DFT results

[DD-RSH-CAM] orthorhombic Si2ON2 in Cmc21, orthorhombic, silicon-site zinc (Zn_Si) (remark: the host's gap may be too wide): (1+/2+) double donor level above the valence band = 0.75 eV, (1+/2+) double donor level below the conduction band = 7.36 eV, (0/1+) donor level above the valence band = 1.54 eV, (0/1+) donor level below the conduction band = 6.57 eV, (1-/0) acceptor level above the valence band = 2.34 eV, (1-/0) acceptor level below the conduction band = 5.77 eV